We ran r²SCAN+rVV10 on scheelite-type sodium bismuth double tungstate (space group I-4) and found that its density is 7.75 g/cm³, its energy above competing phases is -13 meV/atom and its cohesive energy is 5.80 eV/atom.
When β-V2O5 (space group P21/m) is calculated with r²SCAN+rVV10, the density is 3.87 g/cm³ and the cohesive energy is 5.94 eV/atom. As measured, V2O5 (Pmmn) has a cohesive energy of 5.6292 eV per atom (0 K). As measured, V2O5 (rhombic, Pmmn) has a density of 3.357 g/cm³ (291 K).
We ran r2SCAN on KTaSe2 (space group P63/mmc) and found that its density is 6.94 g/cm³ and its cohesive energy is 4.55 eV/atom.
When TcSb (space group P213) is calculated with r2SCAN, the density is 10.09 g/cm³ and the cohesive energy is 4.28 eV/atom.
We ran r²SCAN+rVV10 on MnSbS2Br (space group C2/m) and found that its density is 4.67 g/cm³, its energy above competing phases is -28 meV/atom and its cohesive energy is 3.56 eV/atom.
We ran r²SCAN+rVV10 on paraelectric antimony sulphoiodide and found that its density is 5.17 g/cm³, its energy above competing phases is -39 meV/atom and its cohesive energy is 2.82 eV/atom. In the lab, it shows a density of 5.33 g/cm³ (308 K, X-ray).
We ran r2SCAN on Ca8Si19O40F12 (space group P1) and found that its density is 2.67 g/cm³ and its cohesive energy is 6.19 eV/atom.
When ordered K0.5Na0.5Pb (space group R-3m) is calculated with r²SCAN+rVV10, the density is 5.68 g/cm³, the energy above competing phases is 81 meV/atom, the cohesive energy is 2.28 eV/atom and the states at Fermi level is 0.15 per eV per atom.
We ran r2SCAN on the Mg-Pd-Al compound MgPdAl2 (space group Cmcm) (without spin polarization) and found that its density is 4.46 g/cm³ and its states at Fermi level is 0.283 per eV per atom.
We ran r2SCAN on the ytterbium hafnium oxide YbHfO3 (space group Pnma) and found that its density is 10.45 g/cm³, its energy above competing phases is -32 meV/atom and its cohesive energy is 7.00 eV/atom.
When InY3Sb4O16 (space group P2) is calculated with r2SCAN, the density is 6.19 g/cm³, the energy above competing phases is 28 meV/atom and the cohesive energy is 5.31 eV/atom.
When Ho2MgZrAs4 (space group P4/mmm) is calculated with r2SCAN, the density is 6.91 g/cm³, the energy above competing phases is 75 meV/atom and the states at Fermi level is 0.16 per eV per atom.